DFT results

With r2SCAN+rVV10, we obtain for Br<sub>2</sub>Cl<sub>4</sub>Rb<sub>2</sub>Ru (space group I4/mmm, No. 139) a density-of-states mass of conduction electrons of 3.9 m₀, an effective density of states in the conduction band at room temperature of 1.9e+20 cm⁻³, an energy difference from the first conduction band to the next with the same spin of 0.01 eV, an effective hole mass of 3.9 m₀, a valence-band density-of-states effective mass of 3.9 m₀ and an effective density of states in the valence band at room temperature of 1.9e+20 cm⁻³. With DFT-r2SCAN, we obtain for As<sub>3</sub>LuZn<sub>3</sub> (space group P6<sub>3</sub>/mmc, No. 194) a hole eff. mass (ab plane) of 0.31 m₀ and a m*<sub>h</sub>,∥c of 0.73 m₀.